compound & space group & method & remark & E_form [eV per atom] & observed \\
\hline
Ca₆S₅Te & No. 12 & r²SCAN+rVV10 & - & -2.4 & - \\
FeB-type HfSi & Pnma & r²SCAN+rVV10 & doubtful: it includes the strain energy of another functional's geometry & -0.9 & formation enthalpy = -34 kcal/mol (298 K, listed as formation energy) \\
ordered AgZnInSe₂.₅S₀.₅ & No. 1 & GGA-PBEsol & doubtful: it relaxed to a cell whose proportions differ from the given one's by over 8% & -0.5 & - \\
ordered Ti₃ZnAl₀.₅In₁.₅ & No. 107 & SevenNet-l3i5 (machine-learned potential) & - & -0.2 & - \\
ordered In₀.₅Ga₀.₅At₃ & No. 5 & optB88-vdW & - & -0.5 & - \\
Sn₂Ge₃C & No. 156 & GGA-PBEsol & - & 0.4 & - \\
intermetallic Mn₃Fe₂ & No. 123 & OFR2 & doubtful: it includes the strain energy of another functional's geometry & 0.1 & - \\
MgHg₂Zn₃S₆ (magnesium mercury zinc sulfide) & No. 8 & r2SCAN meta-GGA & - & -0.8 & - \\